## Sr4Ta2O9 (space group P63/m)
HSE06 results
volume per atom: 15.7 A^3/atom

## Cr5FeIr2N2 (space group I4/mmm)
r2SCAN results
remark: doubtful: the cells may be in different spin or electronic states, so their differences needn't come from the stated change
volume per atom: 11.7 A^3/atom